Calculated properties

RhAl (space group Pm-3m), free-standing 1.89 nm thick (110) film, 9-atomic-layer-thick film; PBEsol on rescaled r2SCAN geometries (remark: not checked against measurements); formation energy per atom relative to the parent bulk crystal at 0 K: 0.175 eV/atom; excess energy normalized by the nominal surface area at 0 K: 2.02 J m-2
Mo (space group Im-3m), free-standing 0.91 nm thick (111) film, 10-atomic-layer-thick film; RPBE on rescaled r2SCAN geometries (remark: not checked against measurements); formation energy per atom relative to the parent bulk crystal at 0 K: 0.618 eV/atom; excess energy normalized by the nominal surface area at 0 K: 2.84 J m-2
TaAs (space group I41md), free-standing 0.69 nm thick (100) film, 4 atomic layers; PBEsol on rescaled r2SCAN geometries (remark: not checked against measurements); formation energy per atom relative to the parent bulk crystal at 0 K: 0.775 eV/atom; excess energy normalized by the nominal surface area at 0 K: 2.49 J m-2
CoSi (space group P213), free-standing 1.75 nm thick (100) film, 32 atomic layers, both faces Co/Si-terminated and cut 0.87 Å above the next Co/Si layer; PBEsol on rescaled r2SCAN geometries (remark: not checked against measurements); formation energy per atom relative to the parent bulk crystal at 0 K: 0.172 eV/atom; excess energy normalized by the nominal surface area at 0 K: 2.30 J m-2
W (space group Im-3m), free-standing 1.28 nm diameter [110] nanowire, 36 atoms per unit cell; PBEsol on rescaled r2SCAN geometries (remark: not checked against measurements); formation energy per atom relative to the parent bulk crystal at 0 K: 1.240 eV/atom; excess energy normalized by the nominal surface area at 0 K: 4.01 J m-2
NbP (space group I4₁md), free-standing 0.5 nm thick (100) film, 3-atomic-layer-thick film; RPBE on rescaled r2SCAN geometries (remark: not checked against measurements); formation energy per atom relative to the parent bulk crystal at 0 K: 0.980 eV/atom; excess energy normalized by the nominal surface area at 0 K: 2.43 J m-2
Pt (space group Fm-3m), free-standing 1.01 nm diameter [100] nanowire, 21 atoms per repeat; PBEsol (remark: not checked against measurements); formation energy per atom relative to the parent bulk crystal at 0 K: 0.889 eV/atom; excess energy normalized by the nominal surface area at 0 K: 2.40 J m-2
NiSi (space group Pnma), free-standing 0.17 nm thick (010) film, 1-atom-thick layer; RPBE on rescaled r2SCAN geometries (remark: not checked against measurements; as cut, the layer is separate chains rather than a bonded sheet; partly reconstructed from the ideal cut); formation energy per atom relative to the parent bulk crystal at 0 K: 1.621 eV/atom; excess energy normalized by the nominal surface area at 0 K: 1.77 J m-2